Calculated properties

| crystal | symmetry | method | ρ × λ (worst axis) [×10⁻¹⁶ Ω m²] |
|---|---|---|---|
| BaMgSn3 | I-4m2, tetragonal | r2SCAN meta-GGA | 38.5 |
| La2CuAu | Pmn21, orthorhombic | r2SCAN meta-GGA | 35.8 |
| Ta2Te3 | P21/m, monoclinic | r²SCAN+rVV10 | 97.0 |
| Ba2YIn2Bi4 | C2/m | r²SCAN+rVV10 | 83.1 |
| Ni9ZnAs2 | I4/mmm | r2SCAN meta-GGA | 35.0 |
| Y2IrSe | R-3m, rhombohedral | r2SCAN meta-GGA | 18.7 |
| La2Sc3Sn4 | P21/c, monoclinic | r2SCAN meta-GGA | 62.2 |
| Y2CoIr3Si4 | P-4m2, tetragonal | r2SCAN meta-GGA | 37.1 |